Calculations on NbAg3 (P4/nmm) with r²SCAN-L yield a reflectance (589 nm) of 67.89 %, a RI at 589 nm of 2.068, an extinction coefficient κ (λ = 589 nm) of 4.043, a RI at 193 nm of 0.941 and an extinction coefficient κ (λ = 193 nm) of 1.695. With hybrid DFT (HSE06), we obtain for RhCo4Ga5 (P4/mmm) (+1% uniaxial strain along [001]) a magnetic moment of 0.36 μ_B/atom. With DFT (LDA), we obtain for RaCrS2 (P4/nmm) (remark: without LO-TO splitting) a highest Γ-point phonon frequency of 335 cm^-1. Calculations on IrAsF6 (R-3) with LC-ωPBE yield a computed band-gap energy of 9.14 eV.